First-principles data

Li3TaTe4 in P-43m
functional: DFT-r2SCAN
effective mass of electrons: 1.31 m₀

Ba2Ag2Se3 in C2/m
functional: DFT-r2SCAN
effective mass of electrons: 0.22 m₀

Al8PAs5Sb2 in R3m
functional: DFT (LDA)
effective mass of electrons: 0.37 m₀

zinc zirconate (ZnZrO3) in R-3
functional: TASK
effective mass of electrons: 2.21 m₀

MgHgC4N4S4 in I-4
functional: r2SCAN+SOC
effective mass of electrons: 2.06 m₀

SnRaF6 in R-3
functional: LDA (VWN)
effective mass of electrons: 0.53 m₀

stannite ZnAg2SiS4
functional: optPBE-vdW
effective mass of electrons: 0.19 m₀

ZnCd3Se2Te2 in Amm2
functional: DFT-PBEsol
effective mass of electrons: 0.05 m₀

SrGeN2 in I-42d
functional: DFT (LDA)
effective mass of electrons: 0.30 m₀

NaCsSeF6 in P312
functional: DFT-r2SCAN
effective mass of electrons: 1.65 m₀

ordered Cs1.5K0.5AuP in Pm
functional: SOGGA11
effective mass of electrons: 0.44 m₀

Pb6S2TeSe3 in Cm
functional: DFT-PBEsol
remark: doubtful: the gap is so narrow that the bands may be inverted
effective mass of electrons: 0.09 m₀

GaScLi2S4 in I-4
functional: DFT-PBEsol
effective mass of electrons: 0.79 m₀

LiYSSe in R3m
functional: DFT-PBEsol
effective mass of electrons: 0.42 m₀

Y2SeO5 in Aem2
functional: r2SCAN+D3(BJ)
effective mass of electrons: 1.78 m₀

CsKSeS in P3m1
functional: DFT-r2SCAN
effective mass of electrons: 0.45 m₀

LuGaNb2O8 in Cm
functional: DFT-r2SCAN
effective mass of electrons: 1.30 m₀

Sn3Rh3Zr3LiNa2 in Imm2
functional: SG4
remark: doubtful
effective mass of electrons: 1.85 m₀

LaAcK2O4 in P2/m
functional: DFT-r2SCAN
effective mass of electrons: 0.56 m₀

CsLiZnSe2 in I-4m2
functional: DFT-PBEsol
effective mass of electrons: 0.19 m₀

Al6P3As2Sb in P3m1
functional: DFT (LDA)
remark: doubtful
effective mass of electrons: 0.36 m₀

SrRbSbCl6 in P312
functional: DFT-r2SCAN
effective mass of electrons: 1.25 m₀

CsBeAs in C2/m
functional: DFT-r2SCAN
effective mass of electrons: 0.73 m₀

AuMgCsTe2 in Cmme
functional: TASK
effective mass of electrons: 0.44 m₀

KLuO2 in P63/mmc
functional: DFT-r2SCAN
effective mass of electrons: 0.42 m₀

AgIn4LaS8 in R3m
functional: DFT-HSE06
effective mass of electrons: 0.15 m₀

cesium niobate (CsNbO3) in R3m
functional: DFT-r2SCAN
effective mass of electrons: 1.66 m₀

KCsS in P42/mmc
functional: DFT-PBEsol
effective mass of electrons: 0.36 m₀

Bi2CaO6 in P-31m
functional: DFT-PBEsol
effective mass of electrons: 0.33 m₀

SnSi3O8 in Pmmm
functional: DFT-PBEsol
effective mass of electrons: 0.35 m₀

BAl4Sb5 in Cm
functional: DFT-PBEsol
effective mass of electrons: 0.28 m₀

ordered In0.6Al0.4P0.4As0.6 in R3m
functional: EV93
effective mass of electrons: 0.10 m₀